Simulation summary

Task: estimate the DFT-PBE result for Ba3TaTi2O9 (space group P4/mmm, #123) (+1.5% uniaxial strain parallel to [110]).
Answer: lattice constant a 4.090 angstrom, unit-cell parameter c 12.24 angstrom, crystallographic density Dx 6.754 g/cm³, average nearest-neighbor distance ⟨dNN⟩ 2.175 angstrom, minimum first-shell distance around Ti 1.966 angstrom and first-shell Ti bond distance (max.) 2.154 angstrom